Calculated properties

Ba-site Sr in Ba2ZnAl7 (space group P-4m2) (1 in 8) was studied in r2SCAN meta-GGA, where its substitution energy equals 0.05 eV.

Within PET-MAD-S 1.6 (machine-learned potential), Rb2CaCl2I2 (space group I4/mmm) is found to have an elastic constant C44 of 4.33 GPa, a Poisson's ratio (Hill average) of 0.271, a longitudinal speed of sound in a polycrystal of 2.884 km/s, a transverse speed of sound in a polycrystal of 1.616 km/s and an elastic Debye temperature of 158.7 K.

ordered Cs2TlRhBr0.5Cl5.5 (space group P4mm) (far pair) was studied in CHGNet 0.3.0 (machine-learned potential), where its interaction energy of the pair (negative for attraction) equals 0.028 eV.

The (110) surface plane of B2 HfRu (space group Pm-3m) (9.1 Å film) was studied in r2SCAN meta-GGA, where its computed band gap equals 0.00 eV.